Computed values

TASK on r2SCAN geometries gives InGaZnO₄:Ta (R3m, 11.1% substitution on the Zn site, [Ta] = 1.4×10²¹ cm⁻³) (gallium and zinc occupying different crystal layers, neutral dopant superlattice, r2SCAN cell parameters of the undoped host, site symmetry m (C_s), SOC excluded) (remark: not checked against measurements; another form is close in energy, and other methods may prefer it) a band velocity at the Fermi surface normalized to the undoped band's (corrected for the dopant array's band folding) of 1, a fraction of spectral weight remaining in the unfolded band at the Fermi surface (FS) of 91 %, a fraction of the band's weight on tantalum at the Fermi surface of 4.2 % and a projection of the pristine host band onto the atom the dopant replaces, at the Fermi surface of 1.1 %. TASK on r2SCAN geometries gives β-Ga₂O₃ (C2/m) with substitutional Pb_Ga at a concentration of 3.2×10²¹ cm⁻³ (8.33% of Ga sites) (uncharged dopants in a regular array, each next to 6 oxygen atoms, r2SCAN lattice as before doping, mirror-only site symmetry, SOC ignored) (remark: not checked against measurements; its carriers are neither clearly free nor bound) a relative conduction band velocity at E_F assuming one electron per dopant (doped over undoped, with the dopant-array band-folding correction) of 0.92, an unfolded CB spectral weight at E_F assuming 1 e⁻ per dopant of 72 %, a Pb-derived fraction of the conduction band (CB) at the nominal Fermi level for one electron per impurity of 4.3 % and a CB weight on replaced host atom (undoped, at E_F for n = N_dopant) of 4.1 %. LAK on r2SCAN geometries predicts that Zn-doped InSb (F-43m, 2.3×10²⁰ cm⁻³, 1.56% of In sites substituted) (neutral dopant repeated periodically, cell clamped at the dopant-free r2SCAN+rVV10 lattice, SO coupling ignored) (remark: not checked against measurements) has a band velocity at the Fermi surface normalized to the undoped band's (corrected for the dopant array's band folding) of 0.99, a fraction of spectral weight remaining in the unfolded band at the Fermi surface (FS) of 99 %, a fraction of the band's weight on zinc at the Fermi surface of 0.6 % and a projection of the pristine host band onto the atom the dopant replaces, at the Fermi surface of 0.3 %. HSE06 on r2SCAN geometries predicts that InP (F-43m) with Y on 6.25% of the In sites (1.2×10²¹ cm⁻³) (periodic array of neutral dopants, at the undoped r2SCAN+rVV10 lattice, no spin-orbit coupling) (remark: not checked against measurements) has a relative conduction band velocity at E_F assuming one electron per dopant (doped over undoped, with the dopant-array band-folding correction) of 0.96, an unfolded CB spectral weight at E_F assuming 1 e⁻ per dopant of 79 %, an Y-derived fraction of the conduction band (CB) at the nominal Fermi level for one electron per impurity of 4.7 % and a CB weight on replaced host atom (undoped, at E_F for n = N_dopant) of 3.5 %. LAK on r2SCAN geometries gives InAlP₂ (space group P-4m2) with 12.5% of the Al atoms replaced by Zn (1.4×10²¹ cm⁻³) (periodically doped ordered alloy, neutral impurities, r2SCAN cell parameters from before doping, excluding SOC) (remark: not checked against measurements) a band velocity at the Fermi surface normalized to the undoped band's (corrected for the dopant array's band folding) of 1.02, a fraction of spectral weight remaining in the unfolded band at the Fermi surface (FS) of 74 %, a fraction of the band's weight on zinc at the Fermi surface of 5.0 % and a projection of the pristine host band onto the atom the dopant replaces, at the Fermi surface of 0.7 %. DFT (r2SCAN) gives C-doped GaSb (F-43m, 2.7×10²⁰ cm⁻³, 1.56% of Ga sites substituted) (neutral dopant repeated periodically, cell clamped at the dopant-free r2SCAN+rVV10 lattice, SO coupling ignored) (remark: not checked against measurements) a relative conduction band velocity at E_F assuming one electron per dopant (doped over undoped, with the dopant-array band-folding correction) of 0.87, an unfolded CB spectral weight at E_F assuming 1 e⁻ per dopant of 84 %, a C-derived fraction of the conduction band (CB) at the nominal Fermi level for one electron per impurity of 1.9 % and a CB weight on replaced host atom (undoped, at E_F for n = N_dopant) of 0.8 %. LAK on r2SCAN geometries gives cubic SrTiO3 (Pm-3m) with Nb on 6.25% of the Ti sites (1.0×10²¹ cm⁻³) (periodic array of neutral dopants, at the undoped r2SCAN lattice, no spin-orbit coupling) (remark: not checked against measurements; forms that distort the whole host were lower) a band velocity at the Fermi surface normalized to the undoped band's (corrected for the dopant array's band folding) of 1.03, a fraction of spectral weight remaining in the unfolded band at the Fermi surface (FS) of 96 %, a fraction of the band's weight on niobium at the Fermi surface of 5.3 % and a projection of the pristine host band onto the atom the dopant replaces, at the Fermi surface of 6.1 %. DFT (r2SCAN) predicts that zinc-blende SiC (3C, F-43m) with 3.12% Zn substitution on the C sublattice (1.5×10²¹ dopants/cm³) (periodically doped with neutral impurities, r2SCAN cell parameters from before doping, excluding SOC) (remark: not checked against measurements) has a valence-band velocity renormalisation factor relative to the pristine band, unfolded, at one hole per dopant of 0.93, a spectral weight remaining in the unfolded VB where the Fermi level would lie for one hole per dopant of 71 %, a Zn contribution to the valence band at the one-hole-per-dopant level of 0.8 % and a share of the band on the replaced atom before doping, valence band, at the level that one hole per dopant would reach of 2.3 %. HSE06 on r2SCAN geometries predicts that GaAs:Y (F-43m, [Y] = 1.4×10²¹ cm⁻³, 6.25% of the Ga sublattice) (periodically doped with neutral impurities, r2SCAN cell parameters from before doping, excluding SOC) (remark: not checked against measurements) has a relative conduction band velocity at E_F assuming one electron per dopant (doped over undoped, with the dopant-array band-folding correction) of 0.93, an unfolded CB spectral weight at E_F assuming 1 e⁻ per dopant of 78 %, an Y-derived fraction of the conduction band (CB) at the nominal Fermi level for one electron per impurity of 12 % and a CB weight on replaced host atom (undoped, at E_F for n = N_dopant) of 3.9 %. HSE06 on r2SCAN+rVV10 geometries gives hexagonal 2H-MoTe₂ (P63/mmc) with Te sites 2.08% occupied by Si (5.4×10²⁰ dopants/cm³) (layered crystal in bulk form, neutral dopant superlattice, r2SCAN+rVV10 cell parameters of the undoped host, SOC excluded) (remark: not checked against measurements) a valence-band velocity renormalisation factor relative to the pristine band, unfolded, at one hole per dopant of 0.77, a spectral weight remaining in the unfolded VB where the Fermi level would lie for one hole per dopant of 79 %, a Si contribution to the valence band at the one-hole-per-dopant level of 0.4 % and a share of the band on the replaced atom before doping, valence band, at the level that one hole per dopant would reach of 0.6 %. LAK on r2SCAN geometries gives cubic In₂O₃ (Ia-3) doped with 1.9×10²¹ cm⁻³ S (4.17% of the O sites) (periodically doped with neutral impurities, r2SCAN cell parameters from before doping, excluding SOC) (remark: not checked against measurements) a relative conduction band velocity at E_F assuming one electron per dopant (doped over undoped, with the dopant-array band-folding correction) of 0.99, an unfolded CB spectral weight at E_F assuming 1 e⁻ per dopant of 95 %, a S-derived fraction of the conduction band (CB) at the nominal Fermi level for one electron per impurity of 2.5 % and a CB weight on replaced host atom (undoped, at E_F for n = N_dopant) of 1.9 %. HSE06 on r2SCAN+rVV10 geometries predicts that hexagonal 2H-WSe₂ (P63/mmc) with Se sites 2.08% occupied by P (6.7×10²⁰ dopants/cm³) (layered crystal in bulk form, neutral dopant superlattice, r2SCAN+rVV10 cell parameters of the undoped host, SOC excluded) (remark: not checked against measurements) has a band velocity at the Fermi surface normalized to the undoped band's (corrected for the dopant array's band folding) of 0.97, a fraction of spectral weight remaining in the unfolded band at the Fermi surface (FS) of 76 %, a fraction of the band's weight on phosphorus at the Fermi surface of 6.5 % and a projection of the pristine host band onto the atom the dopant replaces, at the Fermi surface of 0.5 %. LAK on r2SCAN geometries gives wurtzite CdSe, space group P6₃mc (No. 186), doped with In at 1.39% of the Cd sites (2.4×10^20 cm^-3) (neutral dopant repeated periodically, cell clamped at the dopant-free r2SCAN+rVV10 lattice, SO coupling ignored) (remark: not checked against measurements) a band velocity at the Fermi surface normalized to the undoped band's (corrected for the dopant array's band folding) of 0.96, a fraction of spectral weight remaining in the unfolded band at the Fermi surface (FS) of 91 %, a fraction of the band's weight on indium at the Fermi surface of 6.1 % and a projection of the pristine host band onto the atom the dopant replaces, at the Fermi surface of 0.7 %. HSE06 on r2SCAN geometries gives GaAlAs₂ (space group P-4m2) with 12.5% of the Al atoms replaced by Mg (1.4×10²¹ cm⁻³) (periodically doped ordered alloy, neutral impurities, r2SCAN cell parameters from before doping, excluding SOC) (remark: not checked against measurements) a band velocity at the Fermi surface normalized to the undoped band's (corrected for the dopant array's band folding) of 0.95, a fraction of spectral weight remaining in the unfolded band at the Fermi surface (FS) of 83 %, a fraction of the band's weight on magnesium at the Fermi surface of 1.4 % and a projection of the pristine host band onto the atom the dopant replaces, at the Fermi surface of 1.1 %. LAK on r2SCAN geometries predicts that InSb (F-43m) with As on 3.12% of the Sb sites (4.5×10²⁰ cm⁻³) (periodic array of neutral dopants, at the undoped r2SCAN+rVV10 lattice, no spin-orbit coupling) (remark: not checked against measurements) has a relative conduction band velocity at E_F assuming one electron per dopant (doped over undoped, with the dopant-array band-folding correction) of 0.99, an unfolded CB spectral weight at E_F assuming 1 e⁻ per dopant of 98 %, an As-derived fraction of the conduction band (CB) at the nominal Fermi level for one electron per impurity of 2.2 % and a CB weight on replaced host atom (undoped, at E_F for n = N_dopant) of 1.5 %. TASK on r2SCAN geometries predicts that P-4m2 InAlP₂ doped with 6.8×10^20 cm^-3 C on P sites (3.12% substitution) (periodically doped ordered alloy, neutral impurities, r2SCAN cell parameters from before doping, excluding SOC) (remark: not checked against measurements) has a band velocity at the Fermi surface normalized to the undoped band's (corrected for the dopant array's band folding) of 0.97, a fraction of spectral weight remaining in the unfolded band at the Fermi surface (FS) of 97 %, a fraction of the band's weight on carbon at the Fermi surface of 2.8 % and a projection of the pristine host band onto the atom the dopant replaces, at the Fermi surface of 2.5 %.